Simulation summary

| compound | symmetry | system | theory | result |
|---|---|---|---|---|
| (010)-oriented monoclinic Pb3 S2 Se1 surface | C2/c | 19.0 Å film | HSE06 | computed lowest direct bandgap 0.659 eV |
| (10-10)-oriented rhombohedral Bi1 Cs2 I6 In1 surface | R-3 | 7.7 Å film | HSE06 | specific surface energy 0.1 J m-2 |
| K3F2Br | Immm | - | HSE06 | unit-cell parameter a 4.344 Å; lattice parameter b 5.284 Å; lattice parameter c 13.55 Å; mass per unit volume 2.511 g/cm³; mean nearest-neighbour (NN) spacing 2.726 Å; shortest interatomic distance 2.575 Å |
| (110)-oriented tetragonal Mn1 V4 W3 surface | P4/mmm | 8.5 Å film | PET-OMat-S (machine-learned potential) | specific surface energy 2.8 J m-2 |